Computed values

r2SCAN meta-GGA gives CsNaRuF6 (space group P312) a first-neighbor distance r(Ru–F) of 1.93 angstrom, a first-neighbor distance r(Na–F) of 2.30 angstrom and a first-neighbor distance r(Cs–F) of 2.99 angstrom. r2SCAN meta-GGA gives orthorhombic Mg₆GaGe₂ (space group Immm) a density of electronic states at ε_F of 0.26 per eV per atom. r2SCAN+rVV10 shifted to the HSE06 gap gives monoclinic Cs₃Sr₂UTe₆ (space group C2/m) a calculated offset of the absorption onset above the band gap of 0.08 eV, a photon energy at which the direct absorption coefficient reaches 10 μm⁻¹ of 1.77 eV, an absorption coefficient at 589 nm from direct transitions of 7.5 per μm and a photovoltaic efficiency limit of a 0.5 μm film from direct optical transitions of 29.0 %. r2SCAN+rVV10 gives tetragonal La₄Sb₂N (space group I4/mmm) a Sb 5p orbital occupancy per atom of 3.7, an occupied Sb 5p band centre relative to E_F of -2.67 eV, a N 2p orbital occupancy per atom of 3.8 and an occupied N 2p band centre relative to E_F of -3.15 eV. r2SCAN+U predicts that rhombohedral Mg₂ZnNpO₆ (space group R3) has a mean atomic volume of 11 Å3/atom. r2SCAN meta-GGA gives trigonal BiMgIrO₆ (space group P3̄1c) an O 2p orbital occupancy per atom of 4.9 and an occupied O 2p band centre relative to the VBM of -3.32 eV. r2SCAN meta-GGA gives La3Ir2Sn4 (space group C2/m) a density of electronic states at ε_F of 0.52 per eV per atom. r2SCAN meta-GGA gives CuVS3 (space group Pnma) a mean atomic volume of 18 Å3/atom. r2SCAN meta-GGA predicts that tetragonal Mg₂Pd₅GaSi₂ (space group P4/mbm) has an optical dielectric constant (real part, 633 nm) of -4.8 and an imaginary part of the relative permittivity at 633 nm of 13. r2SCAN shifted to the HSE06 gap + SOC gives AcI3 (space group P63/m) a n_o(589 nm) of 2.25 and an index of refraction for c-polarized light (589 nm) of 2.29. r2SCAN meta-GGA gives orthorhombic LaAsS (space group Pnma) a splitting of the top two valence bands of 0.00 eV. r2SCAN meta-GGA gives orthorhombic Ba₃Zn₂In₃ (space group Cmcm) an optical dielectric constant (real part, 633 nm) of 0.06 and an imaginary part of the relative permittivity at 633 nm of 14. r2SCAN meta-GGA predicts that monoclinic La₂Y₃Si₄ (space group P2₁/c) has an avg. Bader charge (La) of 1.33 e, an avg. Bader charge (Y) of 1.53 e and an avg. Bader charge (Si) of -1.81 e. r2SCAN meta-GGA predicts that Sc6Ni2Rh (space group Immm) has an E_f of -0.5 eV/atom. r2SCAN meta-GGA predicts that tetragonal Ba₂Sr₂Pt (space group P4/mmm) has a Ba 5p orbital occupancy per atom of 6.0, an occupied Ba 5p band centre relative to E_F of -14.17 eV, a Pt 5d orbital occupancy per atom of 9.6 and an occupied Pt 5d band centre relative to E_F of -2.87 eV. r2SCAN meta-GGA predicts that rhombohedral Sr₂HgOsO₆ (space group R3) has an electron effective mass m* of 9.30 m_e. r2SCAN meta-GGA gives tetragonal Ti₂AgZn (space group P4/mmm) an ε_2 at 0.5 eV excluding the intraband (Drude) term of 57, an ε_2 at 0.75 eV excluding the intraband (Drude) term of 47, an ε_2 at 1 eV excluding the intraband (Drude) term of 26, an ε_2 at 1.25 eV excluding the intraband (Drude) term of 20, an ε_2 at 1.5 eV excluding the intraband (Drude) term of 17 and an ε_2 at 2 eV excluding the intraband (Drude) term of 17. r2SCAN shifted to the HSE06 gap gives monoclinic Mg₃SeS₂ (space group Cc) a photon energy at which the direct absorption coefficient reaches 1 μm⁻¹ of 4.15 eV, a calculated offset of the absorption onset above the band gap of 0.07 eV, a photon energy at which the direct absorption coefficient reaches 10 μm⁻¹ of 5.07 eV, an absorption coefficient at 589 nm from direct transitions of 0.00 per μm and a photovoltaic efficiency limit of a 0.5 μm film from direct optical transitions of 0.0 %. r2SCAN meta-GGA gives tetragonal CaLa₁₄Al (space group P4/mmm) an E_f of 0.0 eV/atom. r2SCAN meta-GGA predicts that monoclinic Ca₃Ir₃Ge₈ (space group C2/m) has an avg. Bader charge (Ca) of 1.38 e, an avg. Bader charge (Ir) of -1.16 e and an avg. Bader charge (Ge) of -0.08 e. r2SCAN+rVV10 gives triclinic C₉H₁₅NO₇S (space group P1) a splitting of the top two valence bands of 0.44 eV. r2SCAN shifted to the HSE06 gap gives monoclinic KAc(NH₂)₄ (space group C2/c) a refractive index n (λ → ∞) of 1.64, a high-frequency dielectric constant ε_∞ of 2.67, a real refractive index (589 nm) of 1.66, a birefringence in the long-wavelength limit of 0.039, a birefringence at a wavelength of 589 nm of 0.051 and an Abbe number of 31. r2SCAN meta-GGA gives Mg8PtGa2 (space group C2/m) a ρλ along the worst axis of 21.0 ×10⁻¹⁶ Ω m². r2SCAN meta-GGA predicts that tetragonal VFePd₆ (space group P4/mmm) has an electric field gradient (EFG) V_zz at vanadium nuclei of -1.63 ×10²¹ V/m², a vanadium electric field gradient (EFG) asymmetry parameter of 0.00, a V quadrupolar coupling magnitude of 2.05 MHz, a position of the highest-frequency peak in the vanadium NQR spectrum of 0.440 MHz, an electric field gradient (EFG) V_zz at iron nuclei of 0.98 ×10²¹ V/m² and an iron electric field gradient (EFG) asymmetry parameter of 0.00.